| crystal | space group | theory | remark | formation energy [eV atom⁻¹] |
|---|---|---|---|---|
| TaNbCo<sub>3</sub>Ni<sub>3</sub> | Amm2, #38 | rMS-RPBEl | doubtful: it includes the strain energy of another functional's geometry | -0.27 |
| Ta6FeAl2 | P-62m | GGA-PBEsol | - | -0.16 |
| Pt3Ge | P63/mmc | r2SCAN+rVV10 | - | -0.11 |
| SnC2N2S2 | P-1 | HSE06 hybrid DFT | doubtful: it includes the strain energy of another functional's geometry | 0.17 |